Crystal; Symmetry; Functional; Formation energy [eV per atom]
cubic Ba2CoO6Te; Fm-3m; r²SCAN+U; -2.22